Calculated properties

When a Na_i center in Si is calculated with HSE06, the total magnetization for charge state q = +1 is 0 Bohr magnetons.
When B_Si–Al_Si in alpha-quartz SiO2 is calculated with HSE06 (remark: the host may rearrange around Al_Si–B_Si(+1)), the total magnetization for charge state q = +1 is 1 Bohr magnetons.
We ran HSE06 on v_O–P_Si in zircon-type HfSiO4 and found that its total magnetization for charge state q = +3 is 0 Bohr magnetons, its total magnetization for charge state q = +1 is 0 Bohr magnetons, its total magnetization for charge state q = -1 is 0 Bohr magnetons and its total magnetization for charge state q = -3 is 0 Bohr magnetons.
When H_i–Ba_Hf in baddeleyite-type HfO2 is calculated with HSE06 (remark: the host may rearrange around Ba_Hf–H_i(+1)), the total magnetization for charge state q = +1 is 0 Bohr magnetons.
When Ge_Zr–Al_Zr in monoclinic ZrO2 (P2_1/c, no. 14) is calculated with HSE06 (remark: the host may rearrange around Al_Zr–Ge_Zr(+1)), the total magnetization for charge state q = +1 is 2 Bohr magnetons.
We ran HSE06 on a v_Al center in AlN (remark: v_Al can rearrange into a lower defect) and found that its total magnetization for charge state q = 0 is 3 Bohr magnetons, its total magnetization for charge state q = -1 is 2 Bohr magnetons, its total magnetization for charge state q = -2 is 1 Bohr magnetons and its total magnetization for charge state q = -3 is 0 Bohr magnetons.
We ran HSE06 on H_i–Ge_Y in cubic Y2O3 (Ia-3, no. 206) (remark: some electrons of Ge_Y–H_i(-4) may be the host's own) and found that its total magnetization for charge state q = -4 is 0 Bohr magnetons.
We ran HSE06 on v_Si–C_Si in β-SiC (remark: C_Si–v_Si(+1) can rearrange into a lower defect; C_Si–v_Si can rearrange into a lower defect) and found that its total magnetization for charge state q = +1 is 1 Bohr magnetons.
When N_O–Be_Ga in beta-Ga2O3 is calculated with HSE06 (remark: Be_Ga–N_O(+1) is lower with its parts further apart), the total magnetization for charge state q = +1 is 1 Bohr magnetons.
We ran HSE06 on v_Ga–In_Ga in GaN (remark: In_Ga–v_Ga can rearrange into a lower defect; another spin is within 0.1 eV) and found that its total magnetization for charge state q = 0 is 3 Bohr magnetons.
When Al on Ge's site next to Hf on Ge's site in alpha-quartz GeO2 (P3121) is calculated with HSE06, the total magnetization for charge state q = 0 is 1 Bohr magnetons and the total magnetization for charge state q = -1 is 0 Bohr magnetons.
We ran HSE06 on N_O–Ca_Al in sapphire (Al2O3) (remark: Ca_Al–N_O(+5) may not be converged) and found that its total magnetization for charge state q = +5 is 1 Bohr magnetons.
When v_Zr–Si_Hf in ZrHfO4 (Pc, no. 7) (long-range-ordered alloy) is calculated with HSE06 (remark: Si_Hf–v_Zr(0) can rearrange into a lower defect; the host may rearrange around Si_Hf–v_Zr(0); Si_Hf–v_Zr can rearrange into a lower defect), the total magnetization for charge state q = 0 is 0 Bohr magnetons.
When H_i–v_O in cubic In2O3 is calculated with HSE06, the total magnetization for charge state q = +3 is 0 Bohr magnetons.
We ran HSE06 on v_Ga–Sn_In in CuAu-I ordered GaInAs2 (long-range-ordered alloy) (remark: Sn_In–v_Ga can rearrange into a lower defect) and found that its total magnetization for charge state q = -1 is 1 Bohr magnetons and its total magnetization for charge state q = -2 is 0 Bohr magnetons.
We ran HSE06 on Mg_Ga–Mg_Ga in GaP and found that its total magnetization for charge state q = -1 is 1 Bohr magnetons and its total magnetization for charge state q = -2 is 0 Bohr magnetons.